DFT results

crystal & space group & method & remark & calculated band gap E$_{g}$ [eV] \\
\hline
F$_{6}$NiRb$_{2}$ & Fm-3m, no. 225 & GW (G0W0@r2SCAN) & - & 6.0 \\
C$_{6}$H$_{7}$NO$_{3}$ & P2$_{1}$/m, no. 11 & HSE06 hybrid DFT & - & 4.2 \\
PRbS$_{4}$Sr & P2$_{1}$/m, no. 11 & HSE06 hybrid DFT & - & 3.7 \\
La3ZnGaSe7 & P63 & HSE06 hybrid DFT & - & 2.5 \\
monoclinic CsBaZnBr5 & C2/c & HSE06 hybrid DFT & - & 5.1 \\
NbTe$_{6}$Zr$_{2}$ & C2/m, no. 12 & HSE06 hybrid DFT & - & 0.0 \\
triclinic TlCuCoCl6 & P1 & r2SCAN+U+rVV10 & - & 0.6 \\
Fr2RbPbF6 & Fm-3m & HSE06 hybrid DFT & - & 1.4 \\
CsF$_{4}$KMg & I4mm, no. 107 & HSE06 hybrid DFT & - & 8.0 \\
PtRhSi$_{2}$Y & P4/nmm, no. 129 & HSE06 hybrid DFT & - & 0.0 \\
Cs2PrNdS4 & P2/m & r2SCAN+rVV10 & 4f levels left out & 2.4 \\
MnInBr2F & P4/mmm & HSE06 hybrid DFT & - & 1.7 \\
orthorhombic AlNbCl8 & Cmcm & HSE06 hybrid DFT & - & 3.2 \\
Al$_{6}$FeRh$_{5}$ & Immm, no. 71 & r2SCAN meta-GGA & - & 0.0 \\
LiCuMgF6 & P42nm & HSE06 hybrid DFT & - & 4.1 \\
Ba$_{2}$ClO$_{3}$Tb & P4/nmm, no. 129 & HSE06 hybrid DFT & 4f levels left out & 4.8 \\
Pt$_{5}$Si$_{2}$Y & Immm, no. 71 & r2SCAN meta-GGA & - & 0.0 \\
LiRh3Si2 & P-3m1 & r2SCAN meta-GGA & - & 0.0 \\
NbRu$_{6}$Ta$_{5}$ & Immm, no. 71 & r2SCAN meta-GGA & - & 0.0 \\
α-O$_{3}$TeTl$_{2}$ & Pban, no. 50 & HSE06 hybrid DFT & - & 2.5 \\
AuCeO & P4/nmm, no. 129 & HSE06 hybrid DFT & - & 0.0 \\
Ag2ZnZr2F14 & C2/m & GW (G0W0@r2SCAN) & - & 2.9 \\
rhombohedral CeOI2 & R3m & HSE06 hybrid DFT & - & 0.9 \\
InO$_{12}$P$_{3}$Ti$_{2}$ & R-3c, no. 167 & HSE06 hybrid DFT & - & 2.9 \\